DFT results

Task: estimate the PBEsol+DMFT result for LaNiZnGe (lanthanum nickel zinc germanide) (R3m, no. 160).
Answer: largest lasting moment of a d shell in the paramagnet 0.036 μB, largest instantaneous moment of a d shell 0.952 μB and mass enhancement of the quasiparticles 1.101

Q: What does optB88-vdW give for GaIn<sub>4</sub>N<sub>2</sub>Sb<sub>3</sub> (R3m, no. 160) (remark: doubtful: it includes the strain energy of another functional's geometry)?
A: The formation energy is 0.24 eV per atom.

Q: What does SOGGA give for Ni<sub>2</sub>PtPd intermetallic (P4/mmm, no. 123)?
A: The magnetic moment is 0.52 μB per atom.

Task: estimate the PBEsol result for TaGa<sub>2</sub>AsO<sub>8</sub> (Cmmm, no. 65) ((010)-plane biaxial strain: -2.4%) (remark: without LO-TO splitting).
Answer: highest zone-center phonon 942 cm⁻¹

Q: What does HSE06+BSE give for HfMo2O8 (P-3m1) (-3.6% biaxial strain in the (0001) plane, other dimensions held)?
A: The binding energy of the lowest direct exciton is 1.250 eV, the energy of the lowest bright exciton is 3.759 eV and the refractive index at 589 nm with excitons is 2.085.

Task: estimate the r²SCAN result for Ba<sub>2</sub>AlNbO<sub>6</sub> (barium aluminum niobium oxide) (Fm-3m, no. 225).
Answer: Poisson's ratio (Hill average) 0.250, longitudinal speed of sound in a polycrystal 7.020 km/s, transverse speed of sound in a polycrystal 4.055 km/s and elastic Debye temperature 574.9 K

Task: estimate the r²SCAN result for zinc-blende BeS (F-43m).
Answer: theoretical smallest direct gap 6.214 eV

Q: What does r²SCAN give for 2H delafossite AlCuO<sub>2</sub> (-4.5% axial strain in the [1-100] direction)?
A: The theoretical band gap is 2.19 eV.